First-principles data

compound & system & method & remark & ΔE$_{B}$(Ga 1s, initial state) with respect to the pristine-film Ga average [eV] & Ga 1s binding energy shift in the initial-state approximation, relative to the same atom without the defect [eV] \\
\hline
a-InGaZnO$_{4}$ (low density, 5.53 g/cc) & Ga atom (bonded to 4 O; 2.88 Å from the defect) at an O vacancy (charge 0; the missing O was bonded to 2 In and 1 Ga; nearest metals In at 1.9 Å, In at 2.0 Å, Ga at 2.9 Å, Zn at 3.9 Å and Zn at 4.0 Å) & r²SCAN & not checked against measurements; a learned potential made the glass; with the core hole its sign may differ & 0.21 & 0.00 \\
Ga$_{2}$O$_{3}$ (amorphous) & Ga atom (bonded to 5 O; 2.94 Å from the defect) at an O vacancy holding one H (charge -1; as H on metal; the missing O was bonded to 3 Ga; nearest metals Ga at 1.3 Å, Ga at 1.6 Å, Ga at 2.6 Å, Ga at 3.5 Å and Ga at 3.5 Å) & r²SCAN & not checked against measurements; a learned potential made the glass; metals trap two of the electrons, and in HSE06 such forms are almost never as stable as charge +1; without the cell's charged background, about 0.2 eV higher per unit of positive charge; with the core hole its sign may differ & -0.24 & -0.07 \\